Simulation summary

A (110) film of MnFeAl2 (about 8 Å thick, with Cr for the outermost Fe) was studied in PBEsol, where its mean distance to the nearest neighbour equals 2.340 Å, its height between the outermost atoms equals 6.553 Å and its distance from a replaced site to the nearest atom of the rest of the film equals 2.053 Å.
A (110) slab of Fe2CoNi4 (space group I4/mmm) (8.7 Å film) was studied in r2SCAN, where its mean distance to the nearest neighbour equals 2.432 Å, its distance between the film's outermost nuclei equals 7.126 Å and its shortest distance between two atoms equals 2.408 Å.
A (100) slab of Pd4CuSn (space group C2/m) (9.0 Å film) was studied in r2SCAN, where its mean distance to the nearest neighbour equals 2.669 Å, its distance between the film's outermost nuclei equals 6.951 Å and its shortest distance between two atoms equals 2.659 Å.
A sheet of AgCrP2S6 (space group P2/c) (1 layer) was studied in r2SCAN+rVV10 (remark: not the ground state), where its mean distance to the nearest neighbour equals 2.126 Å, its height between the outermost atoms equals 3.742 Å, its lattice constant a equals 5.927 Å and its lattice constant b equals 10.54 Å.
A (11-20) slab of Ba2PdGe (space group R3m) (9.0 Å film) was studied in r2SCAN, where its mean distance to the nearest neighbour equals 2.873 Å, its distance between the film's outermost nuclei equals 6.853 Å and its shortest distance between two atoms equals 2.514 Å.
Within r2SCAN, the (001) surface of YP5 (space group P21/m) (15.5 Å film) is found to have a mean distance to the nearest neighbour of 2.286 Å, a distance between the film's outermost nuclei of 13.85 Å and a shortest distance between two atoms of 2.135 Å.
Within HSE06, the (10-10) surface of Al3As2Sb (space group P63mc) (7.1 Å film) is found to have a mean distance to the nearest neighbour of 2.458 Å, a distance between the film's outermost nuclei of 5.492 Å and a shortest distance between two atoms of 2.361 Å.
A (010) slab of MgVO3 (space group Cmcm) (5.1 Å film) was studied in HSE06, where its mean distance to the nearest neighbour equals 1.808 Å, its distance between the film's outermost nuclei equals 4.629 Å and its shortest distance between two atoms equals 1.577 Å.
The (10-10) surface of MgIrGe (space group P-62m) (17.1 Å film) was studied in r2SCAN, where its mean distance to the nearest neighbour equals 2.547 Å, its distance between the film's outermost nuclei equals 16.11 Å and its shortest distance between two atoms equals 2.430 Å.
A (11-20) slab of Ru3Ni (space group P-6m2) (8.0 Å film) was studied in r2SCAN, where its mean distance to the nearest neighbour equals 2.489 Å, its distance between the film's outermost nuclei equals 6.617 Å and its shortest distance between two atoms equals 2.355 Å.
Within r2SCAN, the (100) surface of La3AlO (space group Cmcm) (5.7 Å film) is found to have a mean distance to the nearest neighbour of 2.601 Å, a distance between the film's outermost nuclei of 4.037 Å and a shortest distance between two atoms of 2.396 Å.
A (10-10) slab of ScPd6Sn2 (space group P-62m) (6.5 Å film) was studied in r2SCAN, where its mean distance to the nearest neighbour equals 2.659 Å, its distance between the film's outermost nuclei equals 4.460 Å and its shortest distance between two atoms equals 2.652 Å.
The (001) surface of cotunnite-type MnF2 (space group Pnma) (10.3 Å film) was studied in HSE06 (remark: not the ground state), where its mean distance to the nearest neighbour equals 2.061 Å, its distance between the film's outermost nuclei equals 10.47 Å and its shortest distance between two atoms equals 2.059 Å.
Within HSE06, a (100) slab of YTaO4 (space group Pmn21) (3.5 Å film) is found to have a mean distance to the nearest neighbour of 1.915 Å, a distance between the film's outermost nuclei of 2.941 Å and a shortest distance between two atoms of 1.815 Å.
Within PBEsol, a (110) slab of Fe2Si (space group P4/mmm) (7.8 Å film) is found to have a mean distance to the nearest neighbour of 2.357 Å, a distance between the film's outermost nuclei of 6.083 Å and a shortest distance between two atoms of 2.341 Å.
A (110) slab of Nb2Au3 (space group I4/mmm) (6.1 Å film) was studied in PBEsol, where its mean distance to the nearest neighbour equals 2.790 Å, its distance between the film's outermost nuclei equals 4.143 Å and its shortest distance between two atoms equals 2.752 Å.
Within HSE06, a (11-20) slab of CdS (space group R3m) (8.2 Å film) is found to have a mean distance to the nearest neighbour of 2.480 Å, a distance between the film's outermost nuclei of 6.589 Å and a shortest distance between two atoms of 2.450 Å.
Within r2SCAN, a (010) slab of Sc2Pt4AlSi (space group Amm2) (8.8 Å film) is found to have a mean distance to the nearest neighbour of 2.532 Å, a distance between the film's outermost nuclei of 7.550 Å and a shortest distance between two atoms of 2.379 Å.
The (11-20) surface of RuCu (space group P-6m2) (6.5 Å film) was studied in r2SCAN, where its mean distance to the nearest neighbour equals 2.469 Å, its distance between the film's outermost nuclei equals 4.996 Å and its shortest distance between two atoms equals 2.418 Å.
Within r2SCAN, the (11-20) surface of InBSb2 (space group P3m1) (8.1 Å film) is found to have a mean distance to the nearest neighbour of 2.411 Å, a distance between the film's outermost nuclei of 7.383 Å and a shortest distance between two atoms of 2.241 Å.
Within r2SCAN, a (100) slab of BaIrSnGe (space group P4/nmm) (10.5 Å film) is found to have a mean distance to the nearest neighbour of 2.755 Å, a distance between the film's outermost nuclei of 9.781 Å and a shortest distance between two atoms of 2.394 Å.
A (110) slab of TiNbPdZn (space group P4mm) (4.0 Å film) was studied in r2SCAN, where its mean distance to the nearest neighbour equals 2.611 Å, its distance between the film's outermost nuclei equals 2.054 Å and its shortest distance between two atoms equals 2.592 Å.
Within PBEsol, a (001) slab of Cr2Al3 (space group P4132) (6.5 Å film) (remark: doubtful) is found to have a mean distance to the nearest neighbour of 2.484 Å, a distance between the film's outermost nuclei of 5.887 Å and a shortest distance between two atoms of 2.260 Å.
Within r2SCAN, a (0001) slab of PtPd3Bi8 (space group R-3) (7.8 Å film) is found to have a mean distance to the nearest neighbour of 2.820 Å, a distance between the film's outermost nuclei of 7.491 Å and a shortest distance between two atoms of 2.769 Å.